Computed values

LAK on r²SCAN geometries gives an O atom (bonded to 2 In and 1 Ga at 1.85 to 2.14 Å) in amorphous 2:1:1 indium-gallium-zinc oxide (melt-quench model no. 3, without defects) (remark: such values missed their lab check; a learned potential made the glass) a NQCC C_Q for ¹⁷O of 4.04 MHz. HSE06 on r²SCAN geometries predicts that an O atom (bonded to 1 In and 2 Ga; 2.77 Å from the defect) at an O vacancy holding one H (charge -1; as H on metal; the missing O was bonded to 1 Ga and 2 Zn; nearest metals Ga at 1.8 Å, Zn at 2.1 Å, Zn at 2.6 Å, In at 2.9 Å and Ga at 3.1 Å) in low-density a-InGaZnO<sub>4</sub> (ρ = 5.53 g/cm³) (remark: such values missed their lab check; a learned potential made the glass; the structure isn't a minimum in HSE06; it may ionize in a larger cell; metals trap two of the electrons, and in HSE06 such forms are almost never as stable as charge +1; includes a lasting rearrangement of the glass) has a NQCC C_Q for ¹⁷O of 5.16 MHz. LAK on r²SCAN geometries gives an O atom (bonded to 2 In and 1 Zn; 2.86 Å from the defect) at interstitial H (charge +1; as a hydroxyl; nearest metals Ga at 2.4 Å, Zn at 2.5 Å, Ga at 2.9 Å, In at 3.0 Å and In at 3.0 Å) in amorphous In-Ga-Zn oxide (In:Ga:Zn = 1:3:2) (remark: such values missed their lab check; a learned potential made the glass) a NQCC C_Q for ¹⁷O of 5.83 MHz. r2SCAN predicts that an O atom (bonded to 3 Ga; 2.88 Å from the defect) at interstitial H (charge +1; as a hydroxyl; nearest metals Ga at 2.4 Å, Ga at 2.5 Å, In at 2.7 Å, Ga at 2.8 Å and Ga at 3.0 Å) in non-crystalline In-Ga oxide of metal composition In:Ga = 1:5 (remark: such values missed their lab check; a learned potential made the glass) has a NQCC C_Q for ¹⁷O of 7.13 MHz and a quadrupolar asymmetry of 0.24. r2SCAN gives an O atom (bonded to 2 In and 1 Zn; 3.00 Å from the defect) at an O vacancy holding two H (charge 0; as two H on metals; the missing O was bonded to 2 In and 2 Zn; nearest metals In at 2.2 Å, In at 2.2 Å, Zn at 2.6 Å, Zn at 3.1 Å and In at 3.7 Å) in amorphous In-Ga-Zn oxide (In:Ga:Zn = 2:1:2) (remark: such values missed their lab check; a learned potential made the glass; the sign means little, as η is near 1) a NQCC C_Q for ¹⁷O of 3.15 MHz and a quadrupolar asymmetry of 0.90. HSE06 on r²SCAN geometries predicts that an O atom (bonded to 1 In, 1 Ga and 2 Zn; 3.65 Å from the defect) at interstitial H (charge -1; as a hydroxyl; nearest metals Zn at 2.4 Å, Zn at 2.4 Å, In at 2.6 Å, In at 2.7 Å and In at 2.9 Å) in amorphous 3:1:2 indium-gallium-zinc oxide (remark: such values missed their lab check; a learned potential made the glass; the structure isn't a minimum in HSE06; it may ionize in a larger cell; metals trap two of the electrons, and in HSE06 such forms are almost never as stable as charge +1; includes a lasting rearrangement of the glass) has a NQCC C_Q for ¹⁷O of 3.36 MHz. r2SCAN gives an O atom (bonded to 1 In and 2 Ga; 3.37 Å from the defect) at an O vacancy holding two H (charge 0; as two H on metals; the missing O was bonded to 1 In and 2 Ga; nearest metals Ga at 1.9 Å, In at 2.4 Å, In at 3.1 Å, Ga at 3.3 Å and Ga at 3.4 Å) in amorphous In-Ga oxide (In:Ga = 1:2) (remark: such values missed their lab check; a learned potential made the glass; includes a lasting rearrangement of the glass) a NQCC C_Q for ¹⁷O of -4.26 MHz and a quadrupolar asymmetry of 0.74. HSE06 on r²SCAN geometries gives an O atom (bonded to 1 In, 1 Ga and 2 Zn; 3.54 Å from the defect) at interstitial H (charge -1; as a hydroxyl; nearest metals Zn at 2.4 Å, Zn at 2.6 Å, Ga at 2.7 Å, In at 2.8 Å and In at 2.8 Å) in amorphous In-Ga-Zn oxide (In:Ga:Zn = 4:2:3) (remark: such values missed their lab check; a learned potential made the glass; metals trap two of the electrons, and in HSE06 such forms are almost never as stable as charge +1) a NQCC C_Q for ¹⁷O of -2.76 MHz.